Calculated properties

Crystal, Symmetry, Method, Volume [Å³/atom]
MoFe4Ra3O12, C2, r²SCAN+U, 18